First-principles data

crystal  case  method  remark  result
2×1 reconstruction of the clean Si(001) surface  reaction SiH3CH3(g) → SiH2CH3* + H* (dissociative adsorption) at the two atoms of one dimer (bare Ge and bare Ge), 2.36 nm² supercell  r²SCAN+rVV10  -  Si-Ge distance at the transition state (a bond that the reaction forms) 2.75 Å; H-Ge distance at the transition state (a bond that the reaction forms) 1.64 Å; Si-H distance at the transition state (a bond that the reaction breaks) 1.83 Å; lower bound on the transition state's imaginary frequency 256 cm-1
otherwise hydrogen-covered germanium (110) surface  reaction SiH2Cl2(g) → SiH2Cl* + Cl* (dissociative adsorption) at two bonded surface atoms (bare Ge and bare Ge), 1.36 nm² supercell  r²SCAN+rVV10  -  Si-Ge distance at the transition state (a bond that the reaction forms) 2.67 Å; Cl-Ge distance at the transition state (a bond that the reaction forms) 2.41 Å; Si-Cl distance at the transition state (a bond that the reaction breaks) 2.35 Å; lower bound on the transition state's imaginary frequency 129 cm-1
clean 2×1 surface of pseudomorphic Si0.75Ge0.25(001) with the Si in-plane lattice parameter (in-plane strain −1.0%)  reaction SiH4(g) → SiH3* + H* (dissociative adsorption) at the two atoms of one dimer (bare Ge and bare Ge), 2.36 nm² supercell  r²SCAN+rVV10  one random arrangement of the alloy  Si-Ge distance at the transition state (a bond that the reaction forms) 2.71 Å; H-Ge distance at the transition state (a bond that the reaction forms) 1.65 Å; Si-H distance at the transition state (a bond that the reaction breaks) 1.80 Å; lower bound on the transition state's imaginary frequency 268 cm-1
Ge(001)-(2×1):H surface, apart from the reacting sites  reaction SiH4(g) → SiH3* + H* (dissociative adsorption; SiH3 goes to the Ge atom and H to the Sn atom) at the two atoms of one dimer (bare Ge and bare Sn), 2.56 nm² supercell  r²SCAN+rVV10  -  Si-Ge distance at the transition state (a bond that the reaction forms) 2.97 Å; H-Sn distance at the transition state (a bond that the reaction forms) 1.85 Å; Si-H distance at the transition state (a bond that the reaction breaks) 2.05 Å; lower bound on the transition state's imaginary frequency 473 cm-1